Si2GeC [#115] / DFT (PBE) (remark: doubtful: the cell and its end members may not have kept one structure) / energy of mixing ΔE_mix (reference states: SiGe and SiC, both in space group F-43m) 427.3 meV atom⁻¹